Calculated properties

HSE06+BSE run on trigonal ZnBa₂F₆ (P-3m1), -1.5% axial strain in the [0001] direction finished: exciton binding energy (lowest direct state) = 1.749 eV, RI at 589 nm (incl. excitons) = 1.658
HSE06 run on SrMgLaIn (P4mm) finished: calculated bandgap energy = 0.00 eV
MACE-MPA-0 (machine-learned potential) run on orthorhombic CuV₅ (Cmmm) finished: bulk modulus K = 144 GPa
PBEsol run on tetragonal Al₃Co₄Si (P4/mmm) finished: formation energy = -0.63 eV per atom
HSE06 run on CdGaAlSeS2Te (P1) finished: formation energy = -0.80 eV per atom
AM05 run on cubic Al₂CuPd (Fm-3m) finished: volume = 13.5 Å³/atom
PBEsol run on In2ScAl2N5 (R3m) finished: formation energy = -0.81 eV per atom
r2SCAN run on BaCaW2O8 (I-4m2) finished: electron band mass = 1.10 m₀
HSE06 run on Ca2RhAgN (P4/mmm) finished: formation energy = -0.52 eV per atom
HSE12s run on trigonal PtSn₂S₃Te₃ (P3m1) finished: calculated bandgap energy = 0.00 eV
LDA run on rhombohedral Al₅P₃BiSb (R3m) finished: DOS within ~0.2 eV of EF = 0.077 states/eV per atom
r2SCAN+rVV10 run on orthorhombic MoW₄Ta₃ (Pmm2) (remark: doubtful: it includes the strain energy of another functional's geometry) finished: formation energy = 0.08 eV per atom